First-principles data

Q: What does r2SCAN+rVV10 give for the reaction Hf-O + H2O → Hf-OH + H-O of one molecule with one Hf-O bond in amorphous Hf2Si2O5N2 (at one 2.21 Å bond picked for a low transition state, with the attacked Hf bonded to 6 O, and the leaving O to 3 Hf at angles of 99° and 137° to the bond) (remark: this method missed its lab check on reaction energies; a learned potential made the glass; other bonds change too; the search is unsure in glasses with a metal; the attacked bond doesn't fully break)?
A: The free energy change of the reaction at 25 °C with every gaseous species at 1 bar is -1.32 eV, the free energy change of the reaction at 400 °C with every gaseous species at 1 bar is -0.69 eV and the free energy change of the reaction at 900 °C with every gaseous species at 1 bar is 0.09 eV.

Q: What does PBEsol + spin-orbit coupling + Landauer transport give for the Si-decorated Σ3(111)/[1-10] coherent twin GB in fcc-Ir (sitting substitutionally on Ir positions, solute excess counted as 1.3 solute atoms per nm²) (remark: the same calculation in r2SCAN missed its lab check on pure metals' clean boundaries; may not be converged)?
A: The ΔRA relative to the clean boundary is 0.104 fΩ m², the resistance-area product is 0.241 fΩ m², the mean electron reflection probability is 30.4 % and the G/A (Landauer) is 1.262 ×10¹⁵ S/m².

Q: What does r2SCAN+rVV10 give for SiMe3(OEt) adsorbed on hydroxylated monoclinic ZrO2(-111), with 4.5 bridging OH per nm² (adsorbed as the whole molecule, 0.75 per square nanometre) (remark: a bond of the surface opens)?
A: The surface distortion energy is 0.23 eV, the deformation energy of the adsorbate is 0.27 eV, the ΔE_int of the deformed adsorbate and slab is -1.57 eV and the nonlocal dispersion contribution to the adsorption energy is -0.61 eV.

Q: What does HSE06 ΔSCF on r2SCAN geometries give for an O atom (of a hydroxyl; neighbours Ga at 1.91 Å (which has 3 O), In at 2.31 Å (6 O), In at 2.44 Å (5 O); H at 1.016 Å; 1.02 Å from the defect) at interstitial H (charge -1; as a hydroxyl; nearest metals Ga at 2.3 Å, Ga at 2.6 Å, In at 2.9 Å, Ga at 2.9 Å and Zn at 3.0 Å) in amorphous InGaZnO4 (cooled at 270 K/ps) (remark: a learned potential made the glass; metals trap two of the electrons, and in HSE06 such forms are almost never as stable as charge +1; includes a lasting rearrangement of the glass; without the cell's charged background, about 0.2 eV higher per unit of positive charge)?
A: The core-electron binding energy shift ΔCEBE of O 1s from the O mean in the defect-free film is 1.02 eV.

Task: estimate the ωB97X-D3(BJ) result for gaseous Si(CF3)2 (name: bis(trifluoromethyl)silicon).
Answer: zero-point energy 0.759 eV

Task: estimate the HSE06 ΔSCF result for an O atom (bonded to 2 Si at 1.65 Å with an angle of 147°; 4.2 Å from the defect's centre; 0.2 Å into the Si0.75Ge0.25 from the interface) at interstitial H (charge -1; 0.2 Å into the amorphous SiO2 from the interface) in a stack of SiO2 on Si0.75Ge0.25(001) strained to Si (remark: atoms' shifts narrowly missed their lab check; one small model of the interface; the alloy is an ordered stand-in; includes this model's interface dipole).
Answer: O 1s chemical shift from the average binding energy in the bulk-like region of the amorphous SiO₂ in the absence of the defect -1.60 eV

Task: estimate the r2SCAN + spin-orbit coupling + Boltzmann transport with a constant mean free path result for Bi2Te3-type In₂Te₃ [No. 166] (r2SCAN lattice parameters and atomic positions) (remark: the same calculation in r2SCAN missed its lab check; without dispersion, so weakly bound layers or chains may lie too far apart; so anisotropic that a polycrystal's value can lie far from the mean).
Answer: 295 K Hall concentration (unsigned, from the mean Hall coefficient) 0.747 ×10²² cm⁻³ and Hall mobility per nm of mean free path at 295 K 1.46 cm²/(V s)

Q: What does LAK on r2SCAN geometries give for an In atom (bonded to 5 O at 2.07 to 2.26 Å) in amorphous In-Ga-Zn oxide (In:Ga:Zn = 3:1:2) (defect-free, quenched sample 4) (remark: such values missed their lab check, which had only other elements; a learned potential made the glass)?
A: The quadrupole coupling constant C_Q of ¹¹⁵In is 327 MHz.

Task: estimate the HSE06-D3//r2SCAN+rVV10 result for C2H2 adsorbed on amorphous SiO2 with 4.1 OH per nm² (coverage 0.69 per nm², intact) (remark: the same calculation in r2SCAN+rVV10 missed its lab check; one small patch, and a learned potential made the glass; the surface is metastable, as it has a lower form; at best metastable, as a reacted form is lower in r2SCAN+rVV10).
Answer: energy of adsorption, negative when adsorption is favorable -0.51 eV

Q: What does transition-state theory on rev-vdW-DF2//r2SCAN+rVV10 (no better than guessing on published processes) give for the initial uptake of Mo(C6H6)2 after the inhibitor acetic acid (100 Pa; a full layer wherever it stays) on pristine Mo(110) compared to a-SiO₂ with a surface OH density of 4.1 per nm² (under 10 Pa of precursor) (remark: this method missed its lab check on sticking probabilities; first steps on ideal surfaces, not a film's selectivity; one patch of a glass that a learned potential made; the slab has a lower form; this approach missed its lab check on selectivity; uptake on SiO2 is rough)?
A: The log10 of the relative uptake rate on Mo(110) versus SiO₂ at 150 °C is 0.1.

Task: estimate the HSE06 (partly with r2SCAN force constants) + T-matrix and Boltzmann transport result for a Be atom occupying a Ga lattice site in GaAs (charge -1, defect conc. 1E20 cm-3, w/o free-carrier scattering) (remark: the same calculation in r2SCAN missed its lab check on dopants that give free carriers; the defect's scattering is probably a little low).
Answer: phonon thermal conductivity at 300 K with defect-induced force-constant changes but no mass difference 42.2 W/m-K

Task: estimate the ωB97M-V//ωB97X-D3(BJ) result for BF₂Cl⁺ → BFCl⁺ + F (gas phase) (remark: not checked against measurements).
Answer: dissociation energy at 0 K 2.55 eV

Q: What does r2SCAN-D4//ωB97X-D3(BJ) give for the gas-phase dissociative electron attachment e⁻ + GaMe(PH3) → Ga(PH3) + CH3⁻ (remark: not checked against measurements)?
A: The thermochemical onset at 0 K is 2.39 eV.

Task: estimate the r2SCAN-D4//ωB97X-D3(BJ) result for the gas-phase ion-pair formation e⁻ + GaHMeCl → GaMeCl⁺ + H⁻ + e⁻ (remark: not checked against measurements).
Answer: thermochemical onset at 0 K 9.61 eV

Q: What does r2SCAN+rVV10 give for the band of the antisymmetric Sn-H stretch of SnH3 bonded to Si (2 modes per cell) at the reacting site after the step SnH4(g) → SnH3* + H* (at an adatom and the nearest rest atom (bare Si and bare Si)) on clean Si(111)-2×2 with adatoms (1.5 nm² cell) (remark: the product may have lower forms)?
A: The mean internuclear distance r of the bonds taking part in the stretch is 1.713 Å and the bond-projected interatomic force constant in Cartesian coordinates is 12.5 eV/Å².

Task: estimate the rev-vdW-DF2 result for pseudomorphic tungsten on rhodium (111) (remark: the same calculation in r2SCAN+rVV10 missed its lab check on wetting).
Answer: ΔE_f (ML 1) per atom vs. unstrained bulk metal, negative for wetting 0.33 eV, per-atom energy of added monolayer 2 with the unstrained bulk metal as zero 0.38 eV, per-atom energy of added monolayer 3 with the unstrained bulk metal as zero 0.50 eV, excess surface energy of the monolayer-covered substrate over the bare substrate, bulk-metal reference 0.85 J/m2, energy released per atom on forming the first monolayer from free gas-phase atoms (positive if exothermic) 8.40 eV and energy per atom for the first ML to go subsurface, under the outermost substrate layer -0.92 eV